DFT results

At the HSE06 hybrid DFT level, cubic YSc3Al4 [No. 229] shows a calculated energy gap of 0.00 eV. At the r²SCAN-L level, Cs2NbCl4I2 [I4/mmm] shows a density of states N(E) averaged over approximately EF ± 0.4 eV of 0.812 states/eV per atom. At the r2SCAN meta-GGA level, the (010) surface of PdCo3SiGe3 [Cm] (5.4 Å film) shows a WF of 4.82 eV. According to HSE06+D3, a nanosheet of orthorhombic MoSSe [No. 51] (1 layer thick) has a mean NN distance of 2.422 Å, a distance between the outermost atomic planes of 3.344 Å, a unit-cell parameter a of 3.201 Å and a b lattice parameter of 5.538 Å. According to HSE06 hybrid DFT, the trigonal NbTi2C3(11-20) surface [No. 164] (thickness t = 9.2 Å) has a calculated energy gap of 0.00 eV. According to r²SCAN+D3(BJ), the orthorhombic SrCa2Te3(001) surface [No. 71] (thickness t = 13.6 Å) has a conduction band minimum below the vacuum level of 2.93 eV. At the HSE06 hybrid DFT level, the tetragonal In4GaAs2Sb3(100) surface [No. 119] (thickness t = 6.7 Å) shows a calculated energy gap of 0.52 eV. At the PBEsol+DMFT level, rhombohedral Ir2Ni3 [No. 166] shows a largest long-lived d-shell local moment in the paramagnetic state of 0.244 μ_B, a largest instantaneous d-electron local moment of 1.048 μ_B and a QP mass enhancement of 1.612. At the MVS level, the orthorhombic Ti5Te(100) surface [No. 65] (thickness t = 4.0 Å) shows a density of states N(E) averaged over approximately EF ± 0.2 eV of 1.153 states/eV per atom. According to AM05, a Cu atom occupying a Mn lattice site (CuMn) in tetragonal KMnF3 [No. 140] (1 in every 8 substituted) has a net spin magnetisation per cell of 4 μ_B and a highest spin magnetic moment among all atomic sites of 4.476 μ_B. At the HISS level, the (100) surface of KNaGdTaO5 [P4/nmm] (11.3 Å film) (remark: doubtful: it includes the strain energy of another functional's geometry) shows a surface energy per unit area of 0.78 J/m^2. At the r2SCAN meta-GGA level, a neutral In vacancy in Zr7In [Fm-3m] (32-atom cell) shows a density of states N(E) averaged over approximately EF ± 0.4 eV of 1.359 states/eV per atom. At the HSEsol level, the tetragonal Hf2Ti3CN4(110) surface [No. 107] (thickness t = 6.5 Å) (remark: doubtful: it includes the strain energy of another functional's geometry) shows a surface energy per unit area of 1.63 J/m^2. At the HSE06 hybrid DFT level, the tetragonal NiAg2Al4(100) surface [No. 107] (thickness t = 4.3 Å) shows a calculated energy gap of 0.00 eV. According to vdW-DF-cx, orthorhombic BaCu2Si [No. 59] has a density of states N(E) averaged over approximately EF ± 0.2 eV of 0.395 states/eV per atom. At the r²SCAN+D3(BJ) level, neutral S on the Se site (S_{Se}) in orthorhombic MoVS3Se [No. 25] (24-atom simulation cell) shows a mean outward displacement of first-shell atoms from the defect site of -0.073 Å and a largest displacement magnitude among host-lattice atoms of 0.080 Å. At the r2SCAN meta-GGA level, trigonal CoNi4Cu3 [No. 156] shows an enthalpy of formation of 0.05 eV/atom. According to SevenNet-0 (machine-learned potential), Sc4Co3RuC8 [I-42m] has a vt (polycrystal) of 3.362 km/s and an elastic-constant Debye temperature TD of 512.8 K. According to DFT (PBEsol), a neutral Cu vacancy defect (VCu) in tetragonal CaNiCuSi2 [No. 119] (25-atom simulation cell) has a density of states N(E) averaged over approximately EF ± 0.4 eV of 0.491 states/eV per atom. According to r2SCAN meta-GGA, Cu5Si [P-62m] has a cell volume per atom of 11.5 Å3/atom. At the DFT (PBEsol) level, a Ge atom occupying a Ga lattice site (GeGa) in chalcopyrite-ordered InGaAs2 (25% Ge substitution) shows a calculated ε(lowest unoccupied) − ε(highest occupied) of 0.000 eV. At the HISS level, the monoclinic In2Al3N5(100) surface [No. 5] (thickness t = 10.9 Å) shows a calculated energy gap of 1.98 eV. At the DFT-LDA level, trigonal Nb5MoN6 [No. 162] shows a density of states N(E) averaged over approximately EF ± 0.4 eV of 0.342 states/eV per atom. At the HSE06 hybrid DFT level, the tetragonal Nb2PdSi2(101) surface [No. 127] (thickness t = 12.7 Å) shows a density of states N(E) averaged over approximately EF ± 0.2 eV of 0.415 states/eV per atom. According to DFT (PBEsol), a neutral In vacancy defect (VIn) (site 1 of 5) in triclinic In5AlN5As [No. 1] (24-site supercell, all Δμ = 0 relative to the elemental phases) (remark: doubtful: a missing or small moment may come from starting with too little spin, or none) has an E_form of 1.54 eV. According to HSE06+D3(BJ), a Pd atom occupying a Pt lattice site (PdPt) (next to 6 Te) in mitrofanovite Pt3Te4 [No. 166] (16.7% Pd substitution) has a density of states N(E) averaged over approximately EF ± 0.4 eV of 0.264 states/eV per atom. According to PET-OMat-S (machine-learned potential), tetragonal Ti3MoWRh [No. 139] has a cell volume per atom of 15.6 Å3/atom. At the PET-MAD-S 1.6 (machine-learned potential) level, the tetragonal HfTiNbPd(110) surface [No. 99] (thickness t = 11.5 Å) shows a surface energy per unit area of 1.97 J/m^2. According to HSE06 hybrid DFT, RuIr2NiAl4 [P4mm] has a density of states N(E) averaged over approximately EF ± 0.2 eV of 0.155 states/eV per atom. At the rev-vdW-DF2 level, CsCl-type RuAl shows a density of states N(E) averaged over approximately EF ± 0.4 eV of 0.755 states/eV per atom. According to HSEsol, the monoclinic CuGe2P3(010) surface [No. 9] (thickness t = 17.0 Å) has a calculated Eg^dir of 0.931 eV. Experiment gives bulk CuGe2P3 (E1, F-43m) an optical gap of 0.9 eV (powder, 300 K, diffuse reflection). According to r2SCAN meta-GGA, neutral Cu on the Pt site (CuPt) in orthorhombic Pt2NiCu5 [No. 55] (32-atom simulation cell) has a mean outward displacement of first-shell atoms from the defect site of -0.036 Å and a largest displacement magnitude among host-lattice atoms of 0.051 Å.